With DFT-r2SCAN, we obtain for Ca₂HgO₂I₂ (space group No. 12) (in the unit cell of Ca₂HgO₂Br₂) a ⟨dNN⟩ of 2.436 Å and a ⟨dNN⟩ (I site, 18-fold coordination) of 3.597 Å.
Calculations on Ti₃VC₂N₂ (space group No. 166) (in the unit cell of Ti₃TaC₂N₂) with DFT-r2SCAN yield a ⟨dNN⟩ of 2.148 Å and a ⟨dNN⟩ (V site, 6-fold coordination) of 2.141 Å.
With DFT-r2SCAN, we obtain for L12 Ni₃In (shear strain of +1.8% between the [110] and [001] directions) a ⟨dNN⟩ of 2.599 Å, a minimum distance from Ni to its nearest neighbors of 2.599 Å and a maximum first-shell Ni–neighbour separation r_max of 2.632 Å.
With DFT-r2SCAN, we obtain for KReBr₆ (space group No. 148) (-3% (0001) biaxial strain, out-of-plane dimension fixed) a ⟨dNN⟩ of 2.575 Å, a minimum distance from Br to its nearest neighbors of 2.477 Å and a maximum first-shell Br–neighbour separation r_max of 2.477 Å.
Calculations on Yb2H3Br (space group P-3m1) (on the lattice of Eu2H3Br) with DFT-PBEsol yield a ⟨dNN⟩ of 2.445 Å and a ⟨dNN⟩ (Yb site, 4-fold coordination) of 2.293 Å.
Calculations on V₂ReS₆ (space group No. 8) (in the unit cell of Ta₂ReS₆) with r²SCAN+D3(BJ) yield a ⟨dNN⟩ of 2.372 Å and a ⟨dNN⟩ (V site, 6-fold coordination) of 2.371 Å.
Calculations on HfZr3S3Se5 (space group Cm) (+1.5% shear strain between [010] and [100]) with HSE06+D3 yield a ⟨dNN⟩ of 2.597 Å, a minimum distance from S to its nearest neighbors of 2.536 Å and a maximum first-shell S–neighbour separation r_max of 2.570 Å.
With DFT-r2SCAN, we obtain for Ag2SiS3 (space group Cc) (on the lattice of Ag2GeS3) a ⟨dNN⟩ of 2.262 Å and a ⟨dNN⟩ (Si site, 4-fold coordination) of 2.173 Å.
Calculations on Ag2CuAl (space group P4/mmm) (on the lattice of Ni2CuAl) with DFT-PBEsol yield a ⟨dNN⟩ of 2.477 Å and a ⟨dNN⟩ (Ag site, 12-fold coordination) of 2.510 Å.
Calculations on Ni2Se3 (space group R-3m) (on the lattice of Pd2Se3) with r²SCAN+rVV10 yield a ⟨dNN⟩ of 2.436 Å and a ⟨dNN⟩ (Ni site, 6-fold coordination) of 2.507 Å.
With DFT-r2SCAN, we obtain for Ta₄Pd (space group No. 69) (in the unit cell of Ta₄Ni) a ⟨dNN⟩ of 2.740 Å and a ⟨dNN⟩ (Pd site, 12-fold coordination) of 2.842 Å.
With r²SCAN+D3(BJ), we obtain for Ta₂PdS₆ (space group No. 12) (+1.5% (001) biaxial strain, out-of-plane dimension fixed) a ⟨dNN⟩ of 2.405 Å, a minimum distance from Ta to its nearest neighbors of 2.490 Å and a maximum first-shell Ta–neighbour separation r_max of 2.600 Å.
With DFT-r2SCAN, we obtain for CuTi2Sb3 (space group P-4m2) (+1.8% shear strain between [100] and [001]) a ⟨dNN⟩ of 2.778 Å, a minimum distance from Sb to its nearest neighbors of 2.676 Å and a maximum first-shell Sb–neighbour separation r_max of 2.996 Å.
With DFT-r2SCAN, we obtain for PdCu₂Zn₂ (space group No. 166) (in the unit cell of PdAu₂Zn₂) a ⟨dNN⟩ of 2.666 Å and a ⟨dNN⟩ (Cu site, 14-fold coordination) of 2.900 Å.
With DFT-r2SCAN, we obtain for In₅AlAs₄Sb₂ (space group No. 25) (shear strain of +5.4% between the [010] and [100] directions) a ⟨dNN⟩ of 2.631 Å, a minimum distance from Al to its nearest neighbors of 2.536 Å and a maximum first-shell Al–neighbour separation r_max of 2.651 Å.
With DFT-PBEsol, we obtain for ReFe2Si3 (space group Cmmm) (on the lattice of MnFe2Si3) a ⟨dNN⟩ of 2.355 Å and a ⟨dNN⟩ (Re site, 10-fold coordination) of 2.430 Å.
With DFT-PBEsol, we obtain for Co₂NiAg₃ (space group No. 156) (+2% (0001) biaxial strain, out-of-plane dimension fixed) a ⟨dNN⟩ of 2.611 Å, a minimum distance from Ni to its nearest neighbors of 2.391 Å and a maximum first-shell Ni–neighbour separation r_max of 2.740 Å.
Calculations on Na2CuAsO4 (space group P1) (on the lattice of Ag2CuAsO4) with DFT-r2SCAN yield a ⟨dNN⟩ of 1.878 Å and a mean first-shell distance ⟨R⟩ for the Na site of 2.403 Å.
With DFT-PBEsol, we obtain for Mn₄VFeSn₂N₂ (space group No. 139) (in the unit cell of Mn₄VFeGe₂N₂) (remark: doubtful) a ⟨dNN⟩ of 2.021 Å and a ⟨dNN⟩ (Sn site, 8-fold coordination) of 2.649 Å.
With r²SCAN+D3(BJ), we obtain for diphosphorus trisulfide (P₂S₃) (space group No. 14) (in the unit cell of As₂S₃) a ⟨dNN⟩ of 2.144 Å and a ⟨dNN⟩ (P site, 3-fold coordination) of 2.156 Å.
Calculations on Ti₅Ni₃ (space group No. 123) (+2.4% (001) biaxial strain, out-of-plane dimension fixed) with DFT-r2SCAN yield a ⟨dNN⟩ of 2.637 Å, a minimum distance from Ti to its nearest neighbors of 2.580 Å and a maximum first-shell Ti–neighbour separation r_max of 3.383 Å.
With r²SCAN+D3(BJ), we obtain for ordered W₀.₅Mo₀.₅VSe₄ (space group No. 8) (-2.4% (100) biaxial strain, out-of-plane dimension fixed) a ⟨dNN⟩ of 2.460 Å, a minimum distance from V to its nearest neighbors of 2.403 Å and a maximum first-shell V–neighbour separation r_max of 2.472 Å.
Calculations on Zr5CrN6 (space group C2/m) (on the lattice of Ti5CrN6) with DFT-PBEsol yield a ⟨dNN⟩ of 2.045 Å and a ⟨dNN⟩ (Zr site, 6-fold coordination) of 2.108 Å.
With DFT-PBEsol, we obtain for URhIn (space group No. 189) (+1.5% (0001) biaxial strain, out-of-plane dimension fixed) a ⟨dNN⟩ of 2.823 Å, a minimum distance from U to its nearest neighbors of 2.988 Å and a maximum first-shell U–neighbour separation r_max of 3.336 Å.